First-principles data

Formula & Space group & Case & Functional & Remark & Result \\
\hline
gas-phase reaction MoCl5(NHMe2) → MoCl5 + HNMe2 & - & - & CCSD(T)//PBE0-D3(BJ) & - & bond dissociation enthalpy at 298 K 123.7 kJ/mol \\
HfO$_{2}$ & No. 137 & point defect $\mathrm{Er_{Hf}}$, under the most favourable growth conditions for the dopant, Δμ_Er = -8.21 eV and Δμ_Hf = -9.07 eV relative to the elemental phases & r²SCAN with HSE06 band edges & the guest's 4f shell is frozen; not checked against measurements & ΔE$_{f}$(q = -1) with the Fermi energy at the VBM 2.71 eV; formation energy (E$_{F}$ = E$_{g}$/2) -0.47 eV \\
Ir(111), with a quarter layer of O in fcc hollows (2×2) & - & Si atom (in ClHSi; bonded to H and Cl, and to O and Ir of the surface) of reacted SiH2Cl2 (split into ClHSi (on Ir and O), OH (with O from the slab, with no bond to the surface) and Cl (on Ir)), coverage 0.98 per nm² & PBEsol ΔSCF on r²SCAN+rVV10 geometries & its lab check passed, but had no case like this; other products may be lower & silicon 2p3/2 electron binding energy below the Fermi level after calibration against a single experimental peak 100.40 eV \\
methylated a-SiO$_{2}$ (SiOCH model) with 2.8 Si-CH$_{3}$ and 1.4 OH per nm² & - & reaction O-H* + Ru(EtCp)2 → O-Ru(EtCp)* + EtCpH (Ru(EtCp)2 = bis(ethylcyclopentadienyl)ruthenium) at a full inhibitor layer of (diethylamino)trimethylsilane (bound by SiMe3(NEt2) + H* → SiC3H9* + C4H11N; 0.7 per nm²), 1.45 nm² surface unit cell, gas-phase pressure of 10 Pa & transition-state theory on rev-vdW-DF2//r²SCAN+rVV10 & not checked against measurements; one patch of a glass that a learned potential made; the slab may have a lower form; with estimated vibrations & log10 of the site-normalised net rate (s⁻¹) at 150 °C, parallel reactions not considered -23.9; log10 of the site-normalised net rate (s⁻¹) at 250 °C, parallel reactions not considered -18.7; log10 of the site-normalised net rate (s⁻¹) at 350 °C, parallel reactions not considered -15.6 \\
amorphous multicomponent oxide with In, Ga and Zn cations in a mole ratio of 2:1:2 & - & Ga atom (bonded to 5 O; 2.29 Å from the defect) at interstitial H (charge +1; as a hydroxyl; nearest metals Ga at 2.3 Å, Zn at 2.4 Å, Ga at 2.5 Å, Ga at 2.9 Å and In at 3.3 Å) & r2SCAN & such values missed their lab check; a learned potential made the glass; includes a lasting rearrangement of the glass & gallium-71 quadrupolar coupling C_Q -10.0 MHz; asymmetry η$_{Q}$ of the quadrupole coupling tensor 0.78 \\
gas-phase reaction SiMeCl3 + HF → SiMeFCl2 + HCl & - & - & transition-state theory on ωB97M(2)//PBE0-D3(BJ) & not checked against measurements; the barrier from the reactants' complex may be much higher & log10(k′/s⁻¹), with k′ the pseudo-first-order rate constant at 100 Pa co-reactant and 200 °C -10.8; log10(k′/s⁻¹), with k′ the pseudo-first-order rate constant at 100 Pa co-reactant and 300 °C -8.4; log10(k′/s⁻¹), with k′ the pseudo-first-order rate constant at 100 Pa co-reactant and 400 °C -6.7 \\
amorphous multicomponent oxide with In, Ga and Zn cations in a mole ratio of 3:2:1 & - & O atom (bonded to 2 In and 1 Ga; 3.18 Å from the defect) at an O vacancy (charge +2; the missing O was bonded to 2 In and 1 Ga; nearest metals In at 2.2 Å, Ga at 2.3 Å, In at 2.6 Å, In at 3.0 Å and Ga at 3.4 Å) & LAK on r²SCAN geometries & such values missed their lab check; a learned potential made the glass & ¹⁷O quadrupole coupling constant (C_Q) 3.89 MHz \\
Gd in place of Hf paired with a vacancy of O at the 180° domain wall on (010) in polar orthorhombic (Pca21) HfO2 & - & with the tetragonal pattern reversed and the polar layers in register, which is locally Pbca, charge +1, defect at (0, 0, 0) and (0.25, -0.25, 0.25) of the non-polar parent's cell, 3-fold O site, one defect per 53 Å² of wall, wall moving with oxygen crossing the cation plane & r²SCAN+rVV10 & not checked against measurements & domain-wall propagation barrier in the absence of the defect, at equal wall area 0.826 eV \\
amorphous InGaZnO4 & - & O atom (bonded to 3 In and 1 Ga; 3.35 Å from the defect) at an O vacancy holding two H (charge +2; as one H on metal and a hydroxyl; the missing O was bonded to 3 In and 1 Ga; nearest metals In at 2.1 Å, In at 2.2 Å, Ga at 2.3 Å, In at 2.4 Å and Ga at 3.4 Å) & r2SCAN & not checked against measurements; a learned potential made the glass; without the cell's charged background, about 0.2 eV higher per unit of positive charge; with the core hole its sign may differ & initial-state contribution to the O 1s binding energy shift from the average over O atoms in the defect-free film 0.55 eV; initial-state oxygen 1s core-electron binding energy minus that of the same atom without the defect 0.09 eV \\
ion-pair production in the gas phase (e + CoHF → CoF⁺ + H⁻ + e) & - & - & CCSD(T)//ωB97X-D3(BJ) & not checked against measurements & thermodynamic threshold (T = 0 K) 10.91 eV \\
amorphous multicomponent oxide with In, Ga and Zn cations in a mole ratio of 2:1:3 & - & O atom (bonded to 1 In, 1 Ga and 1 Zn; 3.82 Å from the defect) at an O vacancy (charge 0; the missing O was bonded to 1 In and 2 Zn; nearest metals In at 1.2 Å, Zn at 2.3 Å, Zn at 2.4 Å, In at 3.0 Å and Zn at 3.1 Å) & HSE06 on r²SCAN geometries & such values missed their lab check; a learned potential made the glass; includes a lasting rearrangement of the glass & ¹⁷O quadrupole coupling constant (C_Q) 5.09 MHz \\
gas-phase dissociative electron attachment e⁻ + HfCp2(OH)2 → HfCp(OH)2⁻ + Cp & - & - & PBE0-D3(BJ)//ωB97X-D3(BJ) & not checked against measurements & thermodynamic threshold (T = 0 K) 3.50 eV \\